DFT results

compound; case; functional; remark; result
bare Ru(0001); inhibitor layer of benzenethiol (bound by PhSH → C6H5S* + ½ H2), 1.57 nm² cell; RPBE//r2SCAN+rVV10; r2SCAN+rVV10 missed its lab check on layers' densities and losses; saturation coverage (until sites run out or further molecules gain over 2.0 eV less than the first) 2.5 molecules per nm²
amorphous Al2O3 with 7.2 OH per nm²; "reaction O-H* + MoO2Cl2 → O-MoO2Cl* + HCl at a full inhibitor layer of pinacolborane (bound by HBpin + H* → BC6H12O2* + H2; 2.7 per nm²), less one molecule per cell,, 1.11 nm² cell, gas at 10 Pa"; transition-state theory on r2SCAN+rVV10; "not checked against measurements; one patch of a glass that a learned potential made; other bonds change too; the slab has a lower form; with estimated vibrations"; "log10 of the reverse rate constant in s⁻¹ (400 °C) 5.3; Arrhenius activation energy of desorption of the gaseous product (400 °C) 0.79 eV; log10 of the prefactor of desorption of the gaseous product in s⁻¹ (400 °C) 16.1; log10 of the rate constant of desorption of the gaseous product in s⁻¹ (400 °C) 10.2"
clean TiN(100); "reaction SiH3(NSi2H6) → SiH2(NSi2H6)* + H* at a full inhibitor layer of aniline (bound by aniline → C6H6N* + ½ H2; 4.5 per nm²), A = 1.78 nm² per cell"; r2SCAN+rVV10; "not checked against measurements; its electronic state is in doubt"; activation barrier (from the adsorbed state) 1.66 eV
bare (110) face of tungsten; "reaction [C2H5S]* + HfCl4 → Cl* + [C2H5S]HfCl3* at a full inhibitor layer of ethanethiol (bound by EtSH → C2H5S* + ½ H2; 6.1 per nm²), less one molecule per cell,, surface cell area 1.48 nm², p = 10 Pa"; transition-state theory on rev-vdW-DF2//r2SCAN+rVV10; "not checked against measurements; from a constrained structure, not a true saddle; the top may be a constrained point on the way into the layer; with estimated vibrations"; log10 of the rate constant of the reaction from the adsorbed state in s⁻¹ (250 °C) 6.7